Calculated properties

Calculations on the O self-interstitial (Oᵢ) in cubic In₂O₃ (net spin 1 μB at charge -1 and 0 μB at charge -2) with HISS (remark: one charge is never the lowest (negative U); the host also self-traps holes; such values missed their lab check) yield a vertical luminescence energy for valence-band hole capture, initial defect charge -2 of 1.13 eV.

With r²SCAN+rVV10, we obtain for a (111) SrTiO₃/LaAlO₃ perovskite SL (1 and 1 cation planes in turn, stress-free, space group I-4) (remark: not checked against measurements; its symmetry isn't settled) an average Sr bond length of 2.693 angstrom, a length of the shortest bond to any strontium atom of 2.599 angstrom, an effective coordination number (ECoN) of Sr of 11.5, a max. Sr displacement from ideal site of 0.00 angstrom, an average La bond length of 2.669 angstrom and a length of the shortest bond to any lanthanum atom of 2.550 angstrom.